Computed values

crystal; system; method; remark; energy change on reactant adsorption (adsorbed minus separated) [eV]; reaction energy from separated reactants to separated products [eV]; energy of reaction with all products still adsorbed, relative to the isolated reactants [eV]; desorption energy of the gas-phase product [eV]
low-cristobalite SiO2(101) carrying 4.9 single (Q³) SiOH groups per 100 Å²; "reaction O-WF5* + Me2NNH2 → O-WF4(NHNMe2)* + HF (co-reactant's ligand exchange; following O-H* + WF6 → O-WF5* + HF; the grafted W is bonded to one O of the surface), 1.63 nm² supercell"; HSE06-D3(BJ)//r2SCAN+rVV10; not checked against measurements; -1.15; -0.24; -0.73; 0.48